Simulation summary

Ba3In2Ga2 in C2/m was studied in r²SCAN, where its E_f equals -0.54 eV/atom.
PaZr4S8 in R-3m was studied in r²SCAN, where its E_f equals -1.89 eV/atom.
LaRhPtSb2 in P4/nmm was studied in r²SCAN, where its E_f equals -0.95 eV/atom.
Within r²SCAN, NbNi2Pd in Pmmn is found to have an E_f of -0.28 eV/atom.
FeRh4PdGa2 in P4/mmm was studied in r²SCAN, where its E_f equals -0.43 eV/atom.
Within r²SCAN, Sr4Ca3Sn3N2 in Cmmm is found to have an E_f of -0.85 eV/atom.
K2NpPuSe4 in P2/m was studied in r2SCAN+rVV10, where its E_f equals -1.83 eV/atom.
NiCu2Zn3 in P-3m1 was studied in r²SCAN, where its E_f equals -0.15 eV/atom.